compound & symmetry & case & method & remark & result & measured \\
\hline
ZnAg$_4$Sr & P$\bar{6}$m2, hexagonal & (0001) biaxial strain, ε = +3% & DFT (PBEsol) & - & calculated band gap 0.00 eV & - \\
Sn$_2$Zn$_4$Te$_3$Se$_3$ & C2/m, monoclinic & - & BEEF-vdW & - & cell volume per atom 28.3 Å^3/atom & - \\
Kr & P63/mmc & - & r²SCAN+D3(BJ) & - & m$_e$* 0.46 m0 & Kr (solid, Fm-3m): electron mass = 0.5 m_e (from Wannier series of methyl iodide impurity, impurity absorption spectra) \\
S & P42/mnm & at 4 GPa & MVS & doubtful & D(E) averaged from about 0.2 eV below to about 0.2 eV above E$_F$ 0.515 states/eV per atom; mean carrier speed at the Fermi energy 5.327 10⁵ m/s & - \\